Calculated properties

DFT-HSE06 gives Ag₂NaCsSe₂ [P-3m1, #164] a computed smallest valence-to-conduction band gap at the same k-point of 1.075 eV. DFT-HSE06 gives AlNbO₄ (aluminum niobate) [I-4m2, #119] a computed smallest valence-to-conduction band gap at the same k-point of 3.334 eV. DFT-HSE06 predicts that Sb₂O₂S [C2/c, #15] has a computed smallest valence-to-conduction band gap at the same k-point of 1.770 eV. GW (G0W0@r2SCAN) gives ZnHfO3 [R-3] a computed smallest valence-to-conduction band gap at the same k-point of 6.038 eV. When AgGaTe2 (I-42d) is measured, the band gap is 1.32 eV (chalcopyrite, 300 K). DD-RSH-CAM predicts that AgGaTe2 [I-42d] has a computed smallest valence-to-conduction band gap at the same k-point of 1.355 eV. MS2 gives CdCaSe₂ [R-3m, #166] a computed smallest valence-to-conduction band gap at the same k-point of 2.213 eV. Measurements on GaP0.6As0.4 (alloy, F-43m) find a smallest direct gap of 2.16 eV (polycrystal, 1e+17 carriers per cm³, 300 K, electroreflectance). TASK predicts that Ga₅P₃As₂ [I-4m2, #119] has a computed smallest valence-to-conduction band gap at the same k-point of 2.165 eV. mBEEF predicts that RbLi2Sb [R-3m] has a computed smallest valence-to-conduction band gap at the same k-point of 1.171 eV.